DFT results

| formula | symmetry | functional | remark | calculated energy gap [eV] |
|---|---|---|---|---|
| W2MoS6 | Cm | GFN1-xTB (tight binding) | doubtful: it relaxed to a cell whose proportions differ from the given one's by over 8% | 1.5 |